Computed values

According to GGA-PBEsol, Li4Fe4As3Bi (P4mm) (spins ferromagnetic) has a formation enthalpy of -0.3 eV atom⁻¹. According to WC+SOC, cubic Ru (Im-3m, no. 229) has a density of electronic states g(E) within roughly 0.2 eV on either side of the Fermi level of 1.993 states/eV per atom and an avg. Fermi velocity vF of 3.511 10⁵ m/s. At the GGA-PBE level, CrMnS4 (Cmmm) (remark: not the ground state) shows a formation enthalpy of -0.4 eV atom⁻¹. At the GGA-PBEsol level, tetragonal SnMnLi2S4 (I-42m, no. 121) (remark: doubtful) shows an electron band mass of 0.78 m_e. According to GFN1-xTB (tight binding), Al4As3Sb (Amm2) has a cell volume per atom of 23 A^3/atom. According to GGA-PBEsol, rhombohedral ordered Sn0.25Si0.75O2 (R3m, no. 160) (remark: doubtful) has a unit-cell edge length c of 27.46 Å and an avg. NN distance at the Sn site (4 neighbors) of 1.881 Å. At the LDA level, trigonal Cd6S3Se2Te (P31m, no. 157) shows an electron band mass of 0.06 m_e. According to vdW-DF-C09, CdHfMoO6 (P312) has a cell volume per atom of 13 A^3/atom.